Task: estimate the DFT (r2SCAN) result for LaZrP2 (space group R-3m).
Answer: shear modulus G 64.3 GPa, modulus of elasticity in tension 160 GPa, Poisson coefficient 0.25, mass per unit volume 5.39 g/cm3, bulk modulus (K) 105 GPa and elastic anisotropy (universal index) 0.95

Q: What does r²SCAN+rVV10 give for CsHoS2 (space group R-3m)?
A: The shortest Ho–S bond length is 2.75 Å and the shortest Cs–S bond length is 3.45 Å.

Task: estimate the DFT (r2SCAN) result for Y3MgAlS7 (space group P63).
Answer: Pugh's ratio B/G 1.55, longitudinal sound velocity 5.65 km/s, transverse wave speed c_T 3.33 km/s, v_m 3.69 km/s, T_Debye 398 K and minimum lattice thermal conductivity κ_min 0.90 W m⁻¹ K⁻¹

Q: What does r²SCAN+rVV10 give for Hg2AsCl2 (space group C2/m)?
A: The mercury 5d occupation number per atom is 9.9, the centre of gravity of the occupied Hg 5d states with respect to the top of the valence band is -5.94 eV, the arsenic 4s occupation number per atom is 1.7, the centre of gravity of the occupied As 4s states with respect to the top of the valence band is -10.85 eV, the arsenic 4p occupation number per atom is 3.8 and the centre of gravity of the occupied As 4p states with respect to the top of the valence band is -2.87 eV.

Q: What does r²SCAN+rVV10 give for OsBrCl6 (space group C2/c)?
A: The valence-band separation E_v1 − E_v2 within the VBM spin channel is 0.00 eV.

Task: estimate the DFT (r2SCAN) result for Y3IrPt2Zn3 (space group P-62m).
Answer: Fermi-level DOS including spin-orbit effects 0.55 per eV per atom and cohesive energy including spin-orbit coupling 4.61 eV atom⁻¹

Q: What does r²SCAN+U+rVV10 give for MnSnOCl2 (space group Cmcm)?
A: The electric field gradient (EFG) V_zz at manganese nuclei is -1.05 ×10²¹ V/m², the η of the EFG at Mn is 0.09, the absolute value of eQV_zz/h at the manganese nucleus is 8.37 MHz, the highest NQR transition frequency for Mn is 2.51 MHz, the electric field gradient (EFG) V_zz at tin nuclei is 17.3 ×10²¹ V/m² and the η of the EFG at Sn is 0.81.

Q: What does r²SCAN+U give for KCoScF6 (space group P312)?
A: The magnetisation μ_0M is 0.24 T.

Task: estimate the DFT (r2SCAN) result for Ba2CdB6O12 (space group R-3).
Answer: mean Bader atomic volume of barium 24.2 Å3, mean Bader atomic volume of cadmium 14.3 Å3, mean Bader atomic volume of boron 1.6 Å3 and mean Bader atomic volume of oxygen 15.3 Å3

Q: What does r²SCAN+rVV10 give for CaLaCuTe2Se (space group Cmcm)?
A: The convex hull distance ΔE_hull is 106 meV atom⁻¹, the energy of cohesion is 4.54 eV atom⁻¹, the mass per unit volume is 5.74 g/cm3 and the spin-orbit-corrected formation energy per atom is -1.489 eV atom⁻¹.

Q: What does r²SCAN+U give for Cs3UF6 (space group C2/m)?
A: The magnetisation μ_0M is 0.14 T.

Q: What does DFT (r2SCAN) give for HfCrIr2 (space group P4/mmm)?
A: The volume per atom is 15.6 Å3/atom.

Task: estimate the DFT (r2SCAN) result for Ti4MoCo3 (space group P4/mmm).
Answer: ratio of absorption cross-section to particle volume for a small sphere suspended in water at wavelengths of 400 to 700 nm 9.5 μm²/μm³ and ratio of absorption cross-section to particle volume for a small sphere suspended in water at wavelengths of 700 to 1350 nm 4.8 μm²/μm³

Task: estimate the DFT (r2SCAN) result for Zr6Ni16Al7 (space group Fm-3m).
Answer: Im ε_inter at ħω = 3 eV 14 and Im ε_inter at ħω = 5 eV 7.6

Q: What does r²SCAN+SOC give for MgIn2Se4 (space group P-42m)?
A: The depth of the split-off band below the valence-band maximum is 0.35 eV, the valence-band spin splitting is 0.00 meV, the α (VB spin splitting) is 0.07 eV Å, the conduction-band spin splitting is 0.00 meV and the coefficient α of the linear-in-k spin splitting in the conduction band is 0.07 eV Å.

Q: What does DFT (r2SCAN) give for Bi12O16F5 (space group P-1)?
A: The calculated E_g is 0.43 eV.